The recoil ejection of NH from the surface of β-Si3N4(0001) with 6.0 Si-H and 6.0 NH per nm² (1.50 nm² cell, 0 K, one simulation of a 11.21 eV kick along the outward normal to the whole NH unit, which is anchored by 2 N-Si bonds and whose N sits 1.22 Å below the top atom) was studied in r²SCAN molecular dynamics, where its force pulling the NH fragment back toward the surface at 80.44 fs equals -0.43 eV/Å and its force pulling the NH fragment back toward the surface at 106.24 fs equals -0.01 eV/Å.